At the DFT-HSE06 level, BeCd3S4 (I-42m) (uniaxially strained by +2% along [110]) shows an average volume per atom of 22.2 Å3/atom.

According to DFT-r2SCAN, Rb3KCa2Pb2 (Pm) has an average volume per atom of 52.2 Å3/atom.

According to r2SCAN+SOC, Sn3Ge2Si7 (P3m1) (+1% biaxial strain in the (11-20) plane) has an average volume per atom of 24.4 Å3/atom.

According to MACE-MPA-0 (machine-learned potential), Ba3SrTaNbO9 (P3m1) (+3% biaxial strain in the (0001) plane) has an average volume per atom of 16.6 Å3/atom.